Calculated properties

W2C (space group P-31m), interstitial Be by r²SCAN => Be Bader charge 1.15 e, Be site moment, m(Be) 0 Bohr magnetons, defect relaxation volume 6.2 Å3, minimum Be-C distance 1.84 angstrom, minimum Be-W distance 2.24 angstrom
Ta4N5 (space group I4/m), Ta-site Be by r²SCAN => Be Bader charge 1.74 e, Be site moment, m(Be) 0 Bohr magnetons, defect relaxation volume -2.5 Å3, minimum Be-N distance 1.69 angstrom
InP (indium(III) phosphide), complex formed by P-site O and In-site Be, charge 0, atom: Be with 3 P at 2.14 Å, part of the defect by r²SCAN => Be Bader charge q (ground state) 1.57 e
h-boron nitride (space group P63/mmc), complex formed by N-site O and B-site Be, at the measured lattice, charge 0, atom: Be with 2 N at 1.53 Å and 1 O at 1.58 Å, part of the defect by r²SCAN => Be Bader charge q (ground state) 1.67 e
4H-SiC (space group P63mc), Be on Si's site next to P on C's site, 4H polytype, charge -1, on the Si site with 4 C at 1.89 to 1.90 Å and the C site with 4 Si at 1.89 Å, atom: Be with 3 C at 1.85 to 1.86 Å and 1 P at 2.05 Å, part of the defect by r²SCAN => Be Bader charge q (ground state) 1.61 e
TaN (space group P-6m2), Be on Ta's site by r²SCAN => Be Bader charge 1.64 e, Be site moment, m(Be) 0.02 Bohr magnetons, minimum Be-N distance 1.84 angstrom, minimum Be-Ta distance 2.32 angstrom